{"formula": "Al(CH₃)₂Cl_ads + CuI_ads → Al(CH₃)₂ClI_ads + Cu_ads on mixed Al/Cu-terminated η2-CuAl(001) (b < c < a)", "xc": "optB88-vdW//rev-vdW-DF2", "remark": "the same calculation in rev-vdW-DF2 missed its lab check; no saddle was found on the path; further bonds break past the saddle", "energy of the proposed path's top above the separately adsorbed reactants [eV]": 0.86}
{"formula": "3H-decorated Si vacancy near the Si₃N₄/Si(001) interface", "case": "in the silicon, 3.8 Å away from interface 1", "xc": "DFT (r2SCAN)", "remark": "one site in one model; the defect moves or rebonds away from this site; includes a wider rearrangement of the stack; its rebonding leaves an atom further out short of a bond; not checked against measurements", "passivation reaction energy (negative if exothermic) exchanging atoms with H2 molecules (Fermi level at mid-gap of Si) [eV]": -1.95}
{"formula": "Ru/Ag(2 ML)/Pt(111) (single adatom, pseudomorphic film)", "xc": "transition-state theory on RPBE with PBEsol's prefactor", "remark": "not checked against measurements; the added element's arrangement is assumed; only a scale, as the barrier is under 3 kT", "rate per path of hopping in the easiest direction (25 °C) [s⁻¹]": 1.3e+11, "rate per path of hopping in the easiest direction (100 °C) [s⁻¹]": 2.1e+11, "rate per path of hopping in the easiest direction (250 °C) [s⁻¹]": 3.6e+11, "rate per path of hopping in the easiest direction (400 °C) [s⁻¹]": 5e+11}
{"formula": "hexafluorobutadiene adsorbed on α-cristobalite SiO2(101) with 4.9 F per nm²", "case": "undissociated, 0.61 molecules/nm²", "xc": "ωB97M-V//r2SCAN+rVV10", "remark": "not checked against measurements", "adsorption energy (negative if bound) [eV]": -0.46}
{"formula": "AlN(101̄0) with every surface Al capped by one NH₂ and every surface N by one H", "case": "reaction N-H* + ZrCl4 → N-ZrCl3* + HCl (first ligand exchange), slab area 0.93 nm² per cell", "xc": "r2SCAN+rVV10", "zero-point correction to the adsorption energy before reaction [eV]": 0.03}
{"formula": "amorphous InGaZnO₄ after 7.7 per nm² O-to-2 F replacements on the bare surface", "case": "recoil ejection of In from the surface, kick along the outward normal to the In atom, which has 2 In-O and 4 In-F bonds to the surface and lies 1.78 Å below the highest atom, 1.16 nm² cell at 0 K, one trajectory after a recoil of 8.822 eV, the departing fragment being the kicked atoms with any ligands that hung on them, less any that have broken away", "xc": "r2SCAN molecular dynamics", "remark": "may be off, as the trajectory didn't conserve energy well; a learned potential made the glass", "kinetic energy of the departing fragment along the normal (at 14.87 fs) [eV]": 7.41, "kinetic energy of the departing fragment along the normal (at 31.3 fs) [eV]": 5.18, "kinetic energy of the departing fragment along the normal (at 49.3 fs) [eV]": 3.41, "kinetic energy of the departing fragment along the normal (at 70.3 fs) [eV]": 2.00, "kinetic energy of the departing fragment along the normal (at 106.3 fs) [eV]": 0.73, "kinetic energy of the departing fragment along the normal (at 166.31 fs) [eV]": 0.23}
{"formula": "InP", "case": "Pd atom occupying an In lattice site, total magnetic moment 2 μB for q = -1 and 1 μB for q = -2", "xc": "DD-r2SCAN", "remark": "the spin is unsure", "transition level above valence band (-1/-2) [eV]": 1.30, "transition level below conduction band (-1/-2) [eV]": 0.18}
{"formula": "HfSiO₄", "sg": "I4₁/amd", "case": "defect pair of an Al atom occupying a Si lattice site and a B atom occupying a Si lattice site, charge -1, spin 1/2, about Cs symmetry, nucleus: Al with 4 O at 1.72 to 1.73 Å, part of the defect, 3.2 Å from the atom with the most spin", "xc": "hybrid DFT (HSE06)", "quadrupole coupling eQVzz/h of ²⁷Al [MHz]": -9.39, "field-gradient asymmetry η": 0.10, "net spin on the atom (in its Voronoi cell) [electrons]": -0.001}
{"formula": "In-Ga-Zn oxide (amorphous, 1:4:1 metal atomic ratio)", "case": "O atom (bonded to 1 In, 1 Ga and 1 Zn; 2.58 Å from the defect) at interstitial H (charge -1; as H on metal; nearest metals Ga at 1.6 Å, Zn at 2.7 Å, Ga at 3.1 Å, Ga at 3.2 Å and Zn at 3.3 Å)", "xc": "DFT (r2SCAN)", "remark": "not checked against measurements; a learned potential made the glass; usually not the lowest form at this charge; without the cell's charged background, about 0.2 eV higher per unit of positive charge; with the core hole its sign may differ", "initial-state O 1s binding-energy shift (relative to its element's mean in the defect-free film) [eV]": -0.18, "initial-state O 1s binding-energy shift (relative to the same atom without the defect) [eV]": 0.01}
{"formula": "NiSi2", "sg": "Fm-3m", "case": "Pd migration by the vacancy mechanism, on Si's site, paired with a vacancy of Si", "xc": "DFT (r2SCAN)", "Bader charge of Pd (in the lowest state) [e]": -0.50, "magnetic moment of Pd (in the lowest state) [μB]": 0, "relaxation volume (in the lowest state) [Å³]": -10.3, "shortest Pd-Ni distance (in the lowest state) [Å]": 2.55, "shortest Pd-Si distance (in the lowest state) [Å]": 2.57}
{"formula": "gas-phase proton-transfer reaction MoF₆ + CH₃SH → Mo(CH₃S)F₅ + HF", "xc": "transition-state theory with Eckart tunneling on r2SCAN-D4//ωB97X-D3(BJ)", "remark": "the same calculation in ωB97M-V missed its lab check on rates", "log10 of the rate constant in cm³ molecule⁻¹ s⁻¹ (100 °C, high-pressure limit)": -21.4, "log10 of the rate constant in cm³ molecule⁻¹ s⁻¹ (200 °C, high-pressure limit)": -19.9, "log10 of the rate constant in cm³ molecule⁻¹ s⁻¹ (300 °C, high-pressure limit)": -18.8, "log10 of the rate constant in cm³ molecule⁻¹ s⁻¹ (400 °C, high-pressure limit)": -18.1}
{"formula": "MgBr₂ stacked on HfSe₂ in parallel orientation, AbC CaB registry", "case": "atomic planes listed from the bottom, A/B/C for anions, layers strained to share one in-plane unit cell", "xc": "rev-vdW-DF2", "remark": "not checked against measurements", "electrostatic potential step (vacuum above minus below) [mV]": 111.5}
{"formula": "reaction Ti(CH3)2Cp2* → Ti(CH3)Cp2* + CH3* on Si-terminated C54-TiSi2(111) precovered with 5.5 I per nm²", "case": "cell cross-section 1.82 nm^2", "xc": "RPBE//rev-vdW-DF2", "remark": "any barrier to entering the layer is left out; no saddle, and the path may rise further", "energy of the proposed path's top relative to the gas-phase reactant [eV]": 1.08}
{"formula": "interstitially incorporated Fe in amorphous Si₃N₄", "case": "Fermi energy at midgap", "xc": "DFT (r2SCAN)", "remark": "not checked against measurements; a learned potential made the glass; the guest binds to a flaw of the glass in some cells; charge or spin leaves the guest in some cells; an electronic state is unsure", "most stable charge state [e]": 0.00}
{"formula": "corundum (Al₂O₃)", "case": "defect pair of a C atom occupying an Al lattice site and a Cl atom occupying an O lattice site, charge +1, spin 1/2, about C1 symmetry, nucleus: O with 1 C at 1.40 Å and 3 Al at 1.95 to 2.18 Å, 1.4 Å from the atom with the most spin", "xc": "r2SCAN on HSE06 geometries", "remark": "in a test radical the isotropic part was over 25% off the all-electron value", "isotropic ¹⁷O hyperfine coupling a [MHz]": -30.2, "axial ¹⁷O hyperfine coupling b (A∥ = a + 2b) [MHz]": -10.0}
{"formula": "surface-chlorinated monoclinic HfO₂(1̄11) (Cl coverage: 9.2 atoms/nm²)", "case": "ligand transfer Cl* + CF3COOH → CF3COO* + HCl, which hands CF3COO to a top Hf atom (originally bonded to 4 O and 3 Cl), 1.31 nm^2 surface supercell", "xc": "RPBE//r2SCAN+rVV10", "remark": "not checked against measurements; a far lower form of the product probably exists; includes the strain of a crowded layer", "reaction energy (from the separated reactants to the adsorbed products, before desorption) [eV]": 0.80}
{"formula": "homogeneous gas reaction in which RhCl(CO) oxidatively adds Cl₂ to afford RhCl₃(CO)", "xc": "PW6B95-D3(BJ)//ωB97X-D3(BJ)", "remark": "the same calculation in ωB97M-V missed its lab check on transition metals' reaction enthalpies", "reaction enthalpy at 298 K [kJ/mol]": -198.3}
{"formula": "otherwise clean GaN(101̄0) with one Mg placed in the nearest top site of like kind that is not bonded to the site", "case": "reaction NH3(g) + CH3* → NH2* + CH4(g) (exchange with a surface group; the molecule's H atom bonds to the surface group's C atom, and the rest of the molecule stays on the surface) at a surface Ga atom, H* on an N next to the site, 1.32 nm² cell", "xc": "rev-vdW-DF2//r2SCAN+rVV10", "remark": "not checked against measurements", "adsorption energy before reaction (negative if bound) [eV]": -1.47, "reaction energy (from the separated reactants to the separated products) [eV]": -0.56, "reaction energy (from the separated reactants to the adsorbed products, before desorption) [eV]": -0.88, "desorption energy of the gaseous product [eV]": 0.33}
{"formula": "gaseous Et2S", "case": "name: diethyl sulfide", "xc": "binary-encounter-Bethe (BEB) theory on G0W0 levels//ωB97X-D3(BJ)", "remark": "not checked against measurements", "electron-impact ionization rate coefficient (Maxwellian electrons, kT = 2 eV) [m³/s]": 5.3e-16, "electron-impact ionization rate coefficient (Maxwellian electrons, kT = 3 eV) [m³/s]": 3.8e-15, "electron-impact ionization rate coefficient (Maxwellian electrons, kT = 5 eV) [m³/s]": 2.3e-14, "electron-impact ionization rate coefficient (Maxwellian electrons, kT = 10 eV) [m³/s]": 1.2e-13}
{"formula": "GaN", "case": "defect pair of a Fe atom occupying a Ga lattice site and a Sc atom occupying a Ga lattice site, charge 0, spin 5/2, about C1 symmetry, nucleus: Sc with 4 N at 2.05 to 2.07 Å, part of the defect, 3.21 Å from the atom with the most spin", "xc": "hybrid DFT (HSE06)", "remark": "transition-metal guests' couplings missed their lab check", "principal ⁴⁵Sc hyperfine value (smallest in size) [MHz]": 2.76, "principal ⁴⁵Sc hyperfine value (middle in size) [MHz]": 4.07, "principal ⁴⁵Sc hyperfine value (largest in size) [MHz]": 4.59, "core-polarization part of the isotropic ⁴⁵Sc hyperfine coupling [MHz]": -0.53}
{"formula": "Rh(acac)(CO)₂ on Rh(100)", "case": "acac: acetylacetonate", "xc": "rev-vdW-DF2", "remark": "this method missed its lab check on binding energies", "harmonic free energy of adsorption at 10 Pa (200 °C) [eV]": -2.58, "harmonic free energy of adsorption at 10 Pa (300 °C) [eV]": -2.25, "harmonic free energy of adsorption at 10 Pa (400 °C) [eV]": -1.93}
{"formula": "4H-SiC", "case": "defect pair of a native C interstitial and a native C interstitial, total magnetic moment 0 μB for q = +2 and 1 μB for q = +1", "xc": "HISS", "remark": "this method missed its lab check", "transition level above valence band (+2/+1) [eV]": 0.46, "transition level below conduction band (+2/+1) [eV]": 3.23}
{"formula": "PtAl₂", "sg": "Fm3̄m", "case": "vacancy-mediated migration of Pd, substituting for Al, as a complex with a vacant Al site", "xc": "DFT (r2SCAN)", "remark": "not checked against measurements; activation energies built on it missed their lab check", "migration barrier (in all three dimensions) [eV]": 1.50, "top of the highest hop in which the guest moves (above the lowest guest-vacancy pair) [eV]": 1.50}
{"formula": "6-layer WSe₂ film with layer sequence AbA BcB AbA BcB CaC AbA (anion sites in capitals, lettered from the bottom)", "case": "atomic planes listed from the bottom, A/B/C for anions and a/b/c for cations", "xc": "HSE06-D3(BJ) on r2SCAN+rVV10 geometries", "remark": "not checked against measurements", "electrostatic potential step (vacuum above minus below) [mV]": -136.7, "out-of-plane 2D polarization (positive upward) [pC/m]": -1.21}